hybrid DFT (HSE06) predicts that a beryllium–vacancy defect pair (Be_Ga–V_As) in zinc-blende gallium(III) arsenide (#216) (charge +1, spin 1/2, about Cs symmetry, nucleus: Ga with 3 As at 2.40 to 2.41 Å, 4.22 Å from the atom with the most spin, mean of 2 alike) (remark: this charge is never the stable one; the isotropic part lacks core polarization) has a ⁶⁹Ga isotropic hyperfine coupling of 20.0 MHz and a dipolar hyperfine coupling T(⁶⁹Ga) (A∥ = A_iso + 2T) of 14.0 MHz.

r2SCAN ΔSCF on r2SCAN+rVV10 geometries gives an N atom (bonded to H and 2 C, and to Rh of the surface) of intact adsorbed HNEtMe on bare (111)-oriented rhodium surface (areal coverage of 1.01 per square nanometer) (remark: its lab check passed, but had no case like this) a N 1s binding energy (referenced to the Fermi level, calibrated to one measured line) of 399.74 eV.

HSE06 ΔSCF on r2SCAN+rVV10 geometries gives an Al atom (bonded to 3 C, and to F of the surface) of intact adsorbed AlMe3 on AlN(0001) surface with three F atoms per four surface Al atoms (areal coverage of 1.00 per square nanometer) (remark: its lab check passed, but had no case like this; the slab has an unscreened polarization field; the slab's own field lowers the top's lines by roughly 0.55 eV against the substrate's; its calibration, in a metal, may not carry over; a bond of the surface opens) an E_B(Al 2p3/2) (adsorbate-free surface E_vac = 0, calibrated to one experimental line) of 80.82 eV.

DFT (r2SCAN) predicts that N on O's site next to N on O's site in θ-Al2O3 (C2/m) (charge +2, at a 3-fold site of O, Ci symmetry, atom: one of the defect's two N, with 1 N and 2 Al as neighbours) has a largest eigenvalue of the on-site force-constant matrix (all other atoms held fixed) of 61.8 eV/Å², a middle eigenvalue of the on-site force-constant matrix with all other atoms held fixed of 21.4 eV/Å² and a lowest eigenvalue of the single-atom Hessian (all other atoms frozen) of 10.0 eV/Å².

B3LYP-D4/C-PCM gives the second intermediate in the aqueous cleavage of the Si-H bond of SiH(GeH3)(OH)-H (a cluster model of SiGe) by OH⁻ (3 further explicit waters, etchant at 1 mol/L, associative path; at this point: with the bond broken and a new group on the center) a d(Si–H) for the bond to the leaving group of 3.509 Å.

DD-PBE0 on HSE06 geometries predicts that Hg on Ga's site in beta-Ga2O3 (C2/m) (charge 0, spin 1/2, on the Ga site with 6 O at a mean 2.00 Å, about C1 symmetry, nucleus: Ga with 6 O at 1.94 to 2.04 Å, 3.13 Å from the atom with the most spin) (remark: the isotropic part lacks core polarization) has a ⁶⁹Ga isotropic hyperfine coupling of -23.2 MHz and a dipolar hyperfine coupling T(⁶⁹Ga) (A∥ = A_iso + 2T) of -0.29 MHz.

TASK on r2SCAN geometries gives ZnTe (F-43m) with I on 6.25% of the Te sites (1.1×10²¹ cm⁻³) (periodic array of neutral dopants, at the undoped r2SCAN+rVV10 lattice, no spin-orbit coupling) (remark: not checked against measurements) an energy separation of the L valley from the lowest conduction band minimum in the undoped crystal of 0.263 eV and a L-valley energy shift with respect to the CB edge due to doping of 0.021 eV.

DFT (PBEsol) gives antipolar o-HfO2 (Pbca) with 6.25% La cation substitution compensated by 1.56% vacancies on the O sublattice (+3% biaxial strain relative to the polar phase's (111) plane, lowest-energy orientation for this phase, one Hf30La2O63 SQS cell) (remark: not checked against measurements) a total energy difference with respect to the Pca2_1 ferroelectric film of -12.6 meV per formula unit.

transition-state theory on rev-vdW-DF2//r2SCAN+rVV10 gives the reaction O-SiCl3* + H2O2 → O-SiCl2(OOH)* + HCl (co-reactant's ligand exchange; following O-H* + SiCl4 → O-SiCl3* + HCl; the grafted Si is bonded to one O of the surface) on α-cristobalite SiO2(101) with 4.9 single silanols per nm² (1.63 nm² cell) (remark: r2SCAN+rVV10 missed its lab check on barriers) a log10 of the pseudo-first-order rate constant (s⁻¹) for reaction of a free site with the gas at 1 Torr and 100 °C of -1.7, a log10 of the pseudo-first-order rate constant (s⁻¹) for reaction of a free site with the gas at 1 Torr and 200 °C of -1.5, a log10 of the pseudo-first-order rate constant (s⁻¹) for reaction of a free site with the gas at 1 Torr and 300 °C of -1.2, a log10 of the pseudo-first-order rate constant (s⁻¹) for reaction of a free site with the gas at 1 Torr and 400 °C of -1.1, a base-10 logarithm of the forward reaction rate constant (s⁻¹) from the adsorbed complex at 100 °C of 1.5 and a base-10 logarithm of the forward reaction rate constant (s⁻¹) from the adsorbed complex at 200 °C of 3.4.

PBEsol on HSE06 geometries predicts that a lutetium–titanium defect pair (Lu_Hf–Ti_Hf) in monoclinic hafnium dioxide (#14) (charge 0, spin 1/2, about C1 symmetry, nucleus: Ti with 7 O at 1.82 to 2.24 Å, part of the defect, 2.08 Å from the atom with the most spin) (remark: not checked against measurements) has a C_Q(⁴⁷Ti) of 21.0 MHz.

DFT (r2SCAN) gives palladium on the osmium site in OsAl (#221) (remark: not checked against measurements) a dissolution energy of Pd with elemental bulk Pd and Os as reference states of -1.17 eV.

rev-vdW-DF2 gives the band of the Si-C stretch of CH3 bonded to Si (one mode per cell) at the reacting site before the step F* + SiMe3* → SiMe3F (earlier: SiMe3F dissociates at its bond to F) on Mo(110) with no preadsorbed species (cell area 1.1 nm²) a mean internuclear distance r of the bonds taking part in the stretch of 1.905 Å.

PBEsol ΔSCF on r2SCAN+rVV10 geometries gives an F atom (bonded to Ti; one of 2 alike) of intact adsorbed TiF4 on O-precovered Ru(0001) (0.25 ML, hcp sites, 2×2) (areal coverage of 0.99 per square nanometer) (remark: not checked against measurements; a bond of the surface opens) a ΔBE(F 1s) vs. F bonded to Ti in TiF4(g) (adsorbate-free surface work function Φ added) of -3.98 eV.

rev-vdW-DF2 with HSE06 band edges predicts that the nitrogen interstitial in Zn2SnO4 (zinc orthostannate) (#91) (atoms exchanged with reservoirs of the pure elements) (remark: a lower state may be missing; not checked against measurements) has a formation energy ΔE_f with the Fermi level at the center of the bandgap of 3.80 eV and a preferred defect charge q with the electron chemical potential at mid-gap of 1 e.

r2SCAN+rVV10 predicts that a wurtzite-type Al0.86Sc0.14N(0001) capacitor with N-terminated VN(111) electrodes at zero bias (8 cation monolayers, alloy ordered with zigzag chains of the minor cation, misfit taken up by straining the rocksalt VN, atomically abrupt interfaces, no domain walls, numbering starts at the interface with negative polarization charge) (remark: not checked against measurements; an electrode reconstructed) has a layer-projected DOS at the Fermi energy, cation layer 1 of 0.00075 per eV per cation, a layer-projected DOS at the Fermi energy, cation layer 2 of 0.00011 per eV per cation, a layer-projected DOS at the Fermi energy, cation layer 3 of 1.5e-05 per eV per cation, a layer-projected DOS at the Fermi energy, cation layer 4 of 8.1e-06 per eV per cation, a layer-projected DOS at the Fermi energy, cation layer 5 of 4.7e-05 per eV per cation and a layer-projected DOS at the Fermi energy, cation layer 6 of 0.00017 per eV per cation.

r2SCAN on HSE06 geometries predicts that a nitrogen–titanium defect pair (N_O–Ti_Hf) in HfZrO4 (HZO) (#7) (polar orthorhombic phase, Hf and Zr in alternate (001) planes, charge 0, spin 1/2, on the O site with 2 Hf and 1 Zr at a mean 2.11 Å, about C1 symmetry, nucleus: Zr with 6 O at 2.02 to 2.27 Å and 1 N at 2.29 Å, 2.29 Å from the atom with the most spin) (remark: not checked against measurements; this charge is never the stable one) has an e²qQ/h (⁹¹Zr) of -25.5 MHz.

DFT (r2SCAN) predicts that a Zn atom (bonded to 4 O; to 5 O without the defect; 3.71 Å from the defect) at an O vacancy (charge +2; the missing O was bonded to 4 Zn; nearest metals Zn at 2.0 Å, Zn at 2.1 Å, Zn at 2.1 Å, Zn at 2.3 Å and Ga at 3.3 Å) in amorphous In-Ga-Zn oxide (In:Ga:Zn = 5:1:6) (remark: not checked against measurements; a learned potential made the glass; without the cell's charged background, about 0.2 eV higher per unit of positive charge; with the core hole its sign may differ) has a Zn 1s binding energy shift without final-state effects, relative to the Zn average in the defect-free film of 0.27 eV and an initial-state Zn 1s core-level binding energy shift relative to the same atom in the defect-free structure of 0.23 eV.

hybrid DFT (HSE06) predicts that rhodium on the titanium site in rutile titania (#136) (charge 0, spin 1/2, about C2h symmetry, nucleus: O with 3 Ti at 1.94 to 1.98 Å, 4.08 Å from the atom with the most spin, mean of 4 alike, the higher in isotropic coupling's size of 2 such) has an isotropic hyperfine interaction with the oxygen-17 nucleus of -0.69 MHz, an anisotropic part b of the ¹⁷O hyperfine interaction (A∥ = a_iso + 2b) of -0.75 MHz, a C_Q(¹⁷O) of 1.70 MHz, an EFG asymmetry parameter η of 0.85, a N↑ − N↓ in the atom's Voronoi cell of 0.004 electrons and a p-projected spin magnetization within the atom's PAW sphere of 0.003 electrons.

r2SCAN+rVV10 gives the reaction O-H* + SnCl4 → O-SnCl3* + HCl (first ligand exchange) on OH-covered bixbyite In2O3(111), bridging OH site density 3.4 per nm² (1.78 nm² surface cell) (remark: this method missed its lab check on barriers; a lower path may exist) an E_a (relative to the adsorbed state) of 1.39 eV, a TS energy vs. separated reactants of -0.57 eV, a backward barrier from the adsorbed products of 0.32 eV and an energetic span δE, max(E_j − E_i) with state j after state i, desorption included of 1.51 eV.

DD-r2SCAN gives gold on the zinc site in zinc-blende ZnS (#216) (most stable geometry for each charge state) (remark: not checked against measurements) an algebraically smallest eigenvalue of P_ij, the elastic dipole tensor, in the 0 charge state (positive if the crystal expands) of -0.4 eV, an intermediate eigenvalue of the elastic dipole tensor in charge state 0 (positive for lattice expansion) of 3.5 eV and a largest eigenvalue of the defect force-dipole tensor at charge 0 (positive when the defect expands the lattice) of 5.3 eV.

RPBE on rescaled rev-vdW-DF2 geometries predicts that out-diffusion of N toward the Al-terminated γ-TiAl(110) surface (indices of the four-atom cell, the most weakly bound atom of an adsorbed layer of 4.4 N atoms/nm² (3 per cell), with the others left on the surface, from its most stable site 2.15 to 5 Å deep to that up to 2.15 Å deep) (remark: not checked against measurements; the shallow and deep sites lie at nearly one depth) has a ZPE-uncorrected overall barrier of 2.04 eV.

PBEsol on r2SCAN+rVV10 geometries gives a shorted capacitor of polar (Pca21) ZrO2 (001) between Ti(0001) electrodes (8 cation planes thick, hcp Ti strained to fit the film, abrupt single-domain model, polarization counted from cubic fluorite) (remark: the same calculation in r2SCAN+rVV10 missed its lab check; includes any change in the interface's bonding) a change in the interfacial barrier E_C − E_F on ferroelectric switching (P away from minus toward the electrode) of 0.30 eV.

hybrid DFT (HSE06) gives a carbon–strontium defect pair (C_O–Sr_Zr) in monoclinic zirconium oxide (#14) (charge +1, spin 1/2, on the O site with 3 Zr at a mean 2.09 Å, about C1 symmetry, nucleus: Zr with 6 O at 2.00 to 2.30 Å and 1 C at 2.43 Å, 2.43 Å from the atom with the most spin) (remark: this charge is never the stable one; the isotropic part is numerically unsure by about 3 MHz; the isotropic part lacks core polarization) a ⁹¹Zr isotropic hyperfine coupling constant of -26.1 MHz.

HSE06 on r2SCAN geometries predicts that an O atom (bonded to 3 In and 1 Zn; 3.62 Å from the defect) at an O vacancy holding one H (charge +1; as H on metal; the missing O was bonded to 1 In and 2 Zn; nearest metals Zn at 1.9 Å, In at 1.9 Å, Zn at 2.4 Å, In at 3.4 Å and In at 3.5 Å) in amorphous In-Zn-O with In:Zn = 2:1 (remark: such values missed their lab check; a learned potential made the glass; the sign means little, as η is near 1) has an oxygen-17 quadrupolar coupling C_Q of 1.09 MHz.